Computed values

tetragonal gamma-AlLiO2 by PBEsol → harmonic mean of the directional hole effective masses 2.507 m₀